DFT results

Formula	Symmetry	System	Functional	Remark	Highest phonon wavenumber at q = 0 (without LO–TO splitting) [1/cm]
CuAuRb2O2	C2/m	lattice parameters set to Cs2AuCuO2 values	DFT-PBEsol	without LO-TO splitting	596